First-principles data

formula, symmetry, system, measured, method, remark, surface formation energy [J/m^2]
F3Lu, #164, "(10-10) surface, thickness t = 16.5 Å", -, DFT-PBEsol, doubtful, 0.39
MoTaW, #42, "(100) surface, thickness t = 6.4 Å", -, DFT-PBEsol, -, 3.88
GaN, #166, "(11-20) surface, thickness t = 6.3 Å", -, DFT (LDA), doubtful: it includes the strain energy of another functional's geometry, 1.86
Pb3Se2Te, #11, "(010) surface, thickness t = 6.6 Å", -, DFT-r2SCAN, doubtful: it includes the strain energy of another functional's geometry, 0.48
CrNaSe2, #166, "(11-20) surface, thickness t = 7.6 Å", -, DFT-PBE, -, 0.61
YIn2N3, Immm, "(010) surface, 7.2 Å film", -, PET-OMAD-S+D3(BJ) (machine-learned potential), -, 1.40
PtSi2Ti, #31, "(100) surface, thickness t = 4.0 Å", -, PET-OMat-S (machine-learned potential), -, 1.15
AgCa, #63, "(100) surface, thickness t = 6.2 Å", -, r2SCAN+rVV10, doubtful: it includes the strain energy of another functional's geometry, 0.84
F6Rb2Si, #225, "(110) surface, thickness t = 6.1 Å", -, SevenNet-l3i5 (machine-learned potential), -, 0.17
AsNbSi, #129, "(100) surface, thickness t = 3.5 Å", -, DFT-PBEsol, -, 2.03
Al2CuRh, #123, "(110) surface, thickness t = 4.2 Å", -, DFT (LDA), doubtful: it includes the strain energy of another functional's geometry, 1.96
Cd2SeTe, #156, "(11-20) surface, thickness t = 6.7 Å", -, DFT-PBE, -, 0.24
Ni3Sb2Sn2, #12, "(001) surface, thickness t = 15.6 Å", -, SevenNet-0 (machine-learned potential), -, 0.48
Al2CoNi, #4, "(100) surface, thickness t = 13.7 Å", -, EAM (force field), -, 2.50
chalcopyrite As2CdGe, -, "(110) surface, thickness t = 8.6 Å", -, DFT-r2SCAN, -, 0.57
AlGaS3, #12, "(100) surface, thickness t = 7.6 Å", -, DFT-PBEsol, -, 0.13
Al5Cu, #65, "(100) surface, thickness t = 3.9 Å", -, DFT (LDA), doubtful: it includes the strain energy of another functional's geometry, 1.35
LaRhGe3, I4mm, "(100) surface, 8.8 Å film", -, LDA+SOC, doubtful: it includes the strain energy of another functional's geometry, 1.25
B20 RhGe, P213, "(001) surface, 9.7 Å film", -, PET-OMAD-S (machine-learned potential), -, 1.26
zinc-blende AsGa, #216, "(110) surface, thickness t = 8.0 Å", "surface energy = 0.76 J/m² ((110) face, fracture surface energy)", LDA (VWN), doubtful: it includes the strain energy of another functional's geometry, 0.78
alpha-cristobalite GeO2, P41212, "(100) surface, 7.4 Å film", -, DFT-PBEsol, -, 0.41
ZrSi2, Fddd, "(110) surface, 11.0 Å film", -, DFT-PBEsol, doubtful: it includes the strain energy of another functional's geometry, 2.28
KMgBi, P4/nmm, "(100) surface, 4.9 Å film", -, DFT-r2SCAN, -, 0.39
As2Mo, #139, "(100) surface, thickness t = 6.7 Å", -, DFT-PBEsol, -, 0.88